DFT results

clean W(110) surface, reaction HfCp(NMe2)3 → C11H22HfN3* + H* (by C-H scission; HfCp(NMe2)3 = (cyclopentadienyl)tris(dimethylamido)hafnium) at a full inhibitor layer of pyrrole (bound by pyrrole → C4H4N* + ½ H2; 4.7 per nm²), less one molecule per cell,, lateral cell area: 1.48 nm² / r²SCAN+rVV10 (remark: not checked against measurements) / TS energy relative to separated reactants: -0.23 eV / barrier height measured from the adsorbed state: 0.96 eV / inhibitor-induced shift in transition-state energy (inhibited minus uninhibited surface, each at its best site): 2.98 eV
a-SiO₂ with a surface OH coverage of 4.1 per nm², reaction [C7H17NO2Si]H* + MoO2Cl2 → [C7H17NO2Si]MoO2Cl* + HCl at a full inhibitor layer of (3-aminopropyl)triethoxysilane (bound by APTES + H* → SiC7H18NO2* + C2H6O; 1.4 per nm²), lateral cell area: 1.45 nm² / HSE06-D3(BJ)//r²SCAN+rVV10 (remark: not checked against measurements; one patch of a glass that a learned potential made; the slab has a lower form) / TS energy relative to separated reactants: 0.33 eV / barrier height measured from the adsorbed state: 1.42 eV / energy of the adsorbed products relative to the separated reactants: -0.19 eV / overall reaction energy, separated reactants to separated products: 0.19 eV
a-HfO₂ with a surface OH coverage of 6.7 per nm², reaction [C4H9O3P]H* + HfCl4 → [C4H9O3P]HfCl3* + HCl at a full inhibitor layer of butylphosphonic acid (bound by BuPO3H2 + OH* → PC4H10O3* + H2O; 3.3 per nm²), less one molecule per cell,, lateral cell area: 1.19 nm² / optB88-vdW//r²SCAN+rVV10 (remark: not checked against measurements; one patch of a glass that a learned potential made; the reference layer relaxed to a lower form) / TS energy relative to separated reactants: -0.89 eV / barrier height measured from the adsorbed state: 0.93 eV / energy of the adsorbed products relative to the separated reactants: -1.17 eV / overall reaction energy, separated reactants to separated products: -0.99 eV
organosilicate glass (SiCOH) with one methyl group to three Si (modelled as Si30C10O55H30), reaction Si-O + HF → Si-F + H-O of one molecule with one Si-O bond, at one 1.6 Å bond picked as typical, with the attacked Si bonded to 4 O, and the leaving O to 2 Si at an angle of 164° to the bond / rev-vdW-DF2 on r²SCAN+rVV10 geometries (remark: barely checked against measurements; the glass is a bond-switching model; probably about 0.2 eV too low, to judge by coupled cluster on molecules; the highest of 2 saddles; a higher saddle may lie on the way) / barrier height ΔE‡ relative to the infinitely separated molecule and glass: 0.96 eV / energy barrier relative to the most stable pre-reaction complex at the bond: 1.35 eV
disordered RuO₂ on Ru(0001) with an OH density of 3.8 nm⁻² (ruthenium native-oxide model), reaction Ru(tmm)(CO)3 → Ru(tmm)(CO)2* + CO (Ru(tmm)(CO)3 = tricarbonyl(trimethylenemethane)ruthenium), lateral cell area: 1.57 nm² / RPBE//r²SCAN+rVV10 (remark: r2SCAN+rVV10 missed its lab check on barriers; its electronic state is in doubt; one patch of a glass that a learned potential made; other bonds change too) / TS energy relative to separated reactants: 1.84 eV
a-Si₃N₄ with 4.3 NH₂/nm² and 4.3 NH/nm², reaction [C2F3O2]* + Hf(NMe2)4 → NMe2* + [C2F3O2]Hf(NMe2)3 (Hf(NMe2)4 = tetrakis(dimethylamido)hafnium) at a full inhibitor layer of CF3COOH (bound by CF3COOH + NH2* → C2O2F3* + NH3; 3.4 per nm²), lateral cell area: 1.16 nm² / HSE06-D3(BJ)//r²SCAN+rVV10 (remark: not checked against measurements; an unconfirmed saddle; its edge-sharing tetrahedra may be unusually reactive; one patch of a glass that a learned potential made; the slab has a lower form) / TS energy relative to separated reactants: 2.28 eV / barrier height measured from the adsorbed state: 2.88 eV
OH-terminated 4H-SiC(0001) (one OH per surface Si atom), reaction O-H* + RuO4 → O-RuO3(OH)*, lateral cell area: 0.98 nm² / rev-vdW-DF2//r²SCAN+rVV10 (remark: r2SCAN+rVV10 missed its lab check on barriers; a higher saddle may lie on the way; on the hexagonally stacked one of this polytype's two terraces; the path was followed in a higher electronic state) / TS energy relative to separated reactants: 1.14 eV
a-Al₂O₃ with a surface OH coverage of 7.2 per nm², reaction O-H* + MoO2Br2 → O-MoO2Br* + HBr at a full inhibitor layer of acetylacetone (enol) (bound by Hacac + OH* → C5H7O2* + H2O; 3.6 per nm²), less one molecule per cell,, lateral cell area: 1.11 nm² / optB88-vdW//r²SCAN+rVV10 (remark: not checked against measurements; an unconfirmed saddle; one patch of a glass that a learned potential made; the slab has a lower form) / TS energy relative to separated reactants: -0.58 eV / barrier height measured from the adsorbed state: 0.49 eV / inhibitor-induced shift in transition-state energy (inhibited minus uninhibited surface, each at its best site): 0.37 eV
phosphosilicate glass (PSG) with P:Si = 1:8 (Si₃₂P₄O₇₄ model), reaction P-O + NH3 → P-NH2 + H-O of one molecule with one P-O bond, at one 1.58 Å bond selected for low product energy, attacked P coordinated by 4 O, leaving O by 1 P and 1 Si, P–O–Si angle 147° / r²SCAN on r²SCAN+rVV10 geometries (remark: barely checked against measurements; the glass is a bond-switching model; probably about 0.2 eV too low, to judge by coupled cluster on molecules; the highest of 2 saddles; the H passes by way of another atom; a higher saddle may lie on the way) / barrier height ΔE‡ relative to the infinitely separated molecule and glass: 1.36 eV
Cl-covered Si(111), reaction SiH2(g) + Cl* → SiH2Cl* (insertion in a surface bond) at a surface Si atom, 1.15 nm² cell / rev-vdW-DF2//r²SCAN+rVV10 (remark: not checked against measurements; a structure isn't fully relaxed; other bonds change too; the saddle covers only part of the step; the saddle may be that of another motion) / transition state energy with respect to the isolated reactants: -0.18 eV
amorphous WO3 with 4.1 OH per nm² (a model of tungsten's native oxide), reaction [C4H12NSi]H* + MoCl5 → [C4H12NSi]MoCl4* + HCl at a full inhibitor layer of bis(dimethylamino)dimethylsilane (bound by SiMe2(NMe2)2 + 2 H* → SiC4H13N* + C2H7N; 2.0 per nm²), less one molecule per cell,, 1.46 nm² cell / rev-vdW-DF2//r²SCAN+rVV10 (remark: not checked against measurements; from a constrained structure, not a true saddle; one patch of a glass that a learned potential made) / TS energy relative to separated reactants: 1.86 eV / barrier height measured from the adsorbed state: 3.46 eV
clean Cu(111) surface, reaction RuO4 → RuO3* + O* at a full inhibitor layer of butylamine (bound by BuNH2 → C4H10N* + ½ H2; 6.1 per nm²), less one molecule per cell,, lateral cell area: 1.48 nm² / r²SCAN+rVV10 (remark: not checked against measurements; from a constrained structure, not a true saddle) / TS energy relative to separated reactants: -3.10 eV / barrier height measured from the adsorbed state: 0.49 eV / inhibitor-induced shift in transition-state energy (inhibited minus uninhibited surface, each at its best site): -0.29 eV